First-principles data

formula, symmetry, system, theory, remark, substitution energy [eV]
AlAs6In5, P1, "Pb_In (site 2 of 5), 1 out of 10", PBEsol, doubtful: it includes the strain energy of another functional's geometry, 1.12